## SiO2 glass of ordinary density modelled by the bond-switching method, one HF molecule, lowest-energy interstitial site of one cell, centre 2.63 Å from the nearest pristine host atom, shortest contact with the host H···O 1.70 Å, static configuration
r²SCAN+rVV10 results
remark: the glass is a bond-switching model
sum of the net Bader charges of the molecule's atoms: -0.04 e
bond distance within the molecule: 0.951 Å
max. glass-atom displacement: 0.05 Å
host strain energy: 0.05 eV

## borosilicate glass with four B to 15 Si (modelled as Si30B8O72), one CO2 molecule, at one cell's bottleneck, in a ring of 9 Si, 1 B and 10 O atoms, centred 1.81 Å from the nearest atom of the undisturbed glass, closest contact C to O 2.49 Å, at the transition state
r²SCAN+rVV10 results
remark: the glass is a bond-switching model
sum of the net Bader charges of the molecule's atoms: -0.03 e
maximum intramolecular bond length d_max: 1.168 Å
max. glass-atom displacement: 0.76 Å
host strain energy: 0.47 eV

## B/P co-doped amorphous silica (3 B and 2 P per 14 Si, Si28B6P4O75 supercell), one Cl2 molecule, at one cell's bottleneck, in a ring of 8 Si, 1 B, 2 P and 11 O atoms, centred 1.82 Å from the nearest atom of the undisturbed glass, closest contact Cl to O 2.68 Å, at the transition state
r²SCAN+rVV10 results
remark: the glass is a bond-switching model
sum of the net Bader charges of the molecule's atoms: 0.01 e
bond distance within the molecule: 1.962 Å
max. glass-atom displacement: 1.01 Å
host strain energy: 0.78 eV

## a-TiSi2O6, one CO molecule, at one cell's bottleneck, in a ring of 3 Ti, 4 Si and 7 O atoms, centred 2.13 Å from the nearest atom of the undisturbed glass, closest contact C to O 2.46 Å, at the transition state
r²SCAN+rVV10 results
remark: a learned potential made the glass
sum of the net Bader charges of the molecule's atoms: -0.02 e
bond distance within the molecule: 1.139 Å
max. glass-atom displacement: 0.35 Å
host strain energy: 0.41 eV

## amorphous GeSe2, one CO molecule, at one cell's lowest site, centred 3.41 Å from the nearest atom of the undisturbed glass, closest contact C to Se 3.16 Å, at rest
r²SCAN+rVV10 results
remark: a learned potential made the glass
sum of the net Bader charges of the molecule's atoms: -0.05 e
bond distance within the molecule: 1.137 Å
max. glass-atom displacement: 0.19 Å
host strain energy: 0.02 eV

## a-ZrSiO4, one triplet O2 molecule, at one cell's bottleneck, in a ring of 5 Zr, 4 Si and 9 O atoms, centred 2.01 Å from the nearest atom of the undisturbed glass, closest contact O to O 2.44 Å, at the transition state
r²SCAN+rVV10 results
remark: a learned potential made the glass; bonds of the glass change; the search can miss sites where the gas takes an electron or reacts
sum of the net Bader charges of the molecule's atoms: -0.04 e
ratio of the molecule's spin magnetic moment to its gas-phase value: 0.98
bond distance within the molecule: 1.225 Å
max. glass-atom displacement: 1.26 Å
host strain energy: 0.69 eV